Calculated properties

At the DFT (PBE) level, Ag3LiCl4 [P-43m, No. 215] ((001) plane strained biaxially by -3%) shows a density of 3.840 g/cm³, a mean distance to the nearest neighbour of 2.477 Å, a shortest distance from Cl to its first shell of neighbours of 2.398 Å, a longest distance from Cl to its first shell of neighbours of 2.612 Å and a strain normal to the (001) plane of 4.915 %. According to DFT (PBEsol), V2PbBaSe6 [P-6m2, No. 187] has a magnetic moment of 0.17 μB per atom. At the MACE-MPA-0 (machine-learned potential) level, zincblende boron phosphide [F-43m, No. 216] ((001) plane strained biaxially by -3%) shows an energy relative to the unstrained cell of 13.99 meV/atom and a mean in-plane stress, positive in tension of -6.692 GPa. According to r2SCAN meta-GGA, BiGeSbTe4 [I-4m2, No. 119] has a calculated band gap of 0.00 eV. Experiment gives BiGeSbTe4 (trigonal, R-3m) a band gap of 0.2 eV. At the EAM (force field) level, L12 Cu3Au [Pm-3m, No. 221] (same cell size and shape as PdCu3) shows a longitudinal speed of sound in a polycrystal of 3.411 km/s, a transverse speed of sound in a polycrystal of 1.602 km/s and an elastic Debye temperature of 230.3 K. In the lab, unstrained Cu3Au (ordered L1_2, Pm-3m) shows a Debye temperature of 285 K (calorimetric). According to rev-vdW-DF2, Fe2OSeI2 [P4mm, No. 99] has a volume of 20.7 Å³ per atom. At the DFT (PBEsol) level, In2Sc3Y2N7 [R3m, No. 160] ((0001) plane strained biaxially by +0.5%) shows a calculated smallest direct gap of 1.389 eV. According to DFT (PBE), MoVNb2Ta2N6 [P-6, No. 174] ([0001] axis strained uniaxially by +3%) (remark: doubtful) has a density of states within about 0.4 eV of the Fermi level of 0.376 states/eV per atom. At the PBE+D3 level, In2SeS [P-3m1, No. 164] shows an elastic constant C13 of 15.27 GPa, an elastic constant C33 of 43.57 GPa, an elastic constant C44 of 9.58 GPa and a Poisson's ratio (Hill average) of 0.286. According to DFT-LDA, NiCo3Si8 [C2/m, No. 12] ([010] axis strained uniaxially by -0.5%) has a density of states within about 0.4 eV of the Fermi level of 0.282 states/eV per atom. At the PBE+D3 level, ZnMgTe2 [P3m1, No. 156] ((0001) plane strained biaxially by +1.2%) shows a volume of 31.3 Å³ per atom. According to WC, Al3Pt2 [P-3m1, No. 164] has a density of states within about 0.2 eV of the Fermi level of 0.174 states/eV per atom. At the PET-OMAD-S (machine-learned potential) level, HfMgP2 [R-3m, No. 166] shows a lowest optical phonon at the zone centre (negative if imaginary) of 134.4 cm⁻¹. At the r2SCAN meta-GGA level, a sheet of In6Se5S (+2% biaxial strain in its plane) shows an electron affinity of 4.52 eV. At the DFT (PBEsol) level, KFeSe2 [C2/c] (-0.75% biaxial strain in the (001) plane) shows a longest distance from Se to its first shell of neighbours of 2.315 Å and a strain normal to the (001) plane of 0.226 %. According to DFT-LDA, AlGa3As3Sb [Pmm2, No. 25] (remark: without LO-TO splitting) has a highest zone-center phonon of 367 cm⁻¹.